First-principles data

1. Ti4W (010) (space group P21/m, #11), 9.1-Å-thick slab: HSE calculated bandgap 0.00 eV
2. Ca3InN3 (0001) (space group P63/m, #176), 10.0-Å-thick slab: r²SCAN+SOC calculated bandgap 1.17 eV